Computed values

Crystal & Case & Theory & Result \\
\hline
4H-silicon carbide & magnesium substituting for silicon paired with phosphorus substituting for carbon (Mg_{Si}–P_{C}), 4H polytype, charge +1, spin 1, on the quasi-cubic site of C and the quasi-cubic site of Si, about Cs symmetry, nucleus: C with 4 Si at 1.87 to 1.90 Å, 2.84 Å from the atom with the most spin, mean of 2 alike & PBEsol on HSE06 geometries & isotropic ¹³C hyperfine coupling a 4.14 MHz; axial ¹³C hyperfine coupling b (A∥ = a + 2b) 4.35 MHz; net spin on the atom (in its Voronoi cell) 0.083 electrons \\
diamond (carbon) & substitutional gold impurity (Au_{C}), charge +2, spin 1/2, about C3v symmetry, nucleus: C with 4 C at 1.50 to 1.56 Å and 1 Au at 2.54 Å, 1.5 Å from the atom with the most spin, mean of 3 alike & HSE06 & isotropic ¹³C hyperfine coupling a -18.9 MHz; axial ¹³C hyperfine coupling b (A∥ = a + 2b) 1.65 MHz; net spin on the atom (in its Voronoi cell) 0.002 electrons; net s spin on the atom (in its PAW sphere) -0.003 electrons; net p spin on the atom (in its PAW sphere) -0.007 electrons \\